Calculated properties

According to hybrid DFT (HSE06), Be3Zn2SeTe4 [R3m] has an enthalpy of formation of -0.6 eV per atom.
At the optB88-vdW level, VCaB4 [P6/mmm, #191] shows an enthalpy of formation of -0.5 eV per atom.
According to GAM, HgNaSbS4 [I-4, #82] (remark: doubtful: it includes the strain energy of another functional's geometry) has an enthalpy of formation of -0.3 eV per atom.
According to hybrid DFT (HSE06), InTi2Hf3 [Cmmm, #65] has an enthalpy of formation of -0.1 eV per atom.
According to MACE-MPA-0 (machine-learned potential), Pd3Sr2 [Immm, #71] has an enthalpy of formation of -0.6 eV per atom.
At the rVV10 level, Cd3Sn2SeTe4 [R-3m, #166] shows an enthalpy of formation of -0.3 eV per atom.
According to DFT-PBEsol, MnCr7 [I4/mmm] (remark: doubtful) has an enthalpy of formation of 0.0 eV per atom.
At the DFT (LDA) level, Sr2Ge [Fm-3m, #225] shows an enthalpy of formation of -0.6 eV per atom.
According to r²SCAN+D3(BJ)-ATM, Al2ZnPtBa [I4mm, #107] has an enthalpy of formation of -0.6 eV per atom.
At the r²SCAN+D3(BJ)-ATM level, InZr4O2S [P-6m2, #187] shows an enthalpy of formation of -1.8 eV per atom.
At the PET-OMAD-S (machine-learned potential) level, SnZnInLa [Pmmm, #47] shows an enthalpy of formation of -0.5 eV per atom.
At the DFT-PBEsol level, AgAuSn2 [P4/mmm] shows an enthalpy of formation of 0.0 eV per atom.
According to PET-OMat-S (machine-learned potential), Ni3Pt [R-3m, #166] has an enthalpy of formation of 0.0 eV per atom.
At the hybrid DFT (HSE06) level, Bi4Se3O4 [Amm2, #38] shows an enthalpy of formation of -0.8 eV per atom.
According to DFT (r2SCAN), YAgTe2 [P2/m] has an enthalpy of formation of -1.1 eV per atom.
According to r²SCAN+D3(BJ), RuBaP [P4/nmm, #129] has an enthalpy of formation of -1.0 eV per atom.
At the DFT (r2SCAN) level, Ga5InBa4Si2 [Imm2, #44] shows an enthalpy of formation of -0.5 eV per atom.
At the hybrid DFT (HSE06) level, C15 Laves phase V2Ta shows an enthalpy of formation of -0.2 eV per atom.
According to DFT (LDA), Sr3Ga2SnSi [Imm2] (remark: doubtful: it includes the strain energy of another functional's geometry) has an enthalpy of formation of -0.6 eV per atom.
According to rev-vdW-DF2, W2TiSb [P42/mmc, #131] has an enthalpy of formation of 0.2 eV per atom.
At the DFT-PBEsol level, Ti3AgN2 [P63/mmc] shows an enthalpy of formation of -1.3 eV per atom.
At the MS-PBEl level, CdZnZrY [I4/mmm, #139] shows an enthalpy of formation of -0.3 eV per atom.
At the PET-OMat-S (machine-learned potential) level, V2SiMoC4 [P3m1, #156] shows an enthalpy of formation of 0.2 eV per atom.
According to optB86b-vdW, wolframite-type MoMgO4 [P2/c, #13] has an enthalpy of formation of -2.5 eV per atom. As measured, MoMgO4 (C2/m) has a formation enthalpy of -335.5 kcal/mol (298 K).
At the PBEsol+D3(BJ) level, Sn2ZnMgP3Sb [P1, #1] shows an enthalpy of formation of -0.1 eV per atom.
According to DFT (r2SCAN), Cd2SPo [I-42d, #122] has an enthalpy of formation of -0.6 eV per atom.
At the r²SCAN+SOC level, CuAsSe [P-3m1, #164] shows an enthalpy of formation of -0.1 eV per atom.
At the PET-MAD-S 1.6 (machine-learned potential) level, In4NPAs2 [P-42m, #111] shows an enthalpy of formation of -0.2 eV per atom.
According to DFT (LDA), Mo2Ti2S5Se3 [P3m1, #156] has an enthalpy of formation of -1.1 eV per atom.
According to DFT (r2SCAN), A15 V3Sb has an enthalpy of formation of -0.3 eV per atom.
At the PET-OMat-S (machine-learned potential) level, LiCuIn2Se4 [I-42m] shows an enthalpy of formation of -0.7 eV per atom.
At the AM05 level, ordered Hg0.5Cd0.5Se [Pmc21, #26] shows an enthalpy of formation of -0.4 eV per atom.